{"formula": "Sr2Au3GaAl4", "sg": "P-4m2", "xc": "r²SCAN", "colour CIELAB (L*)": 84, "colour CIELAB (a*)": 2, "colour CIELAB (b*)": 7, "colour CIELAB (C*)": 8}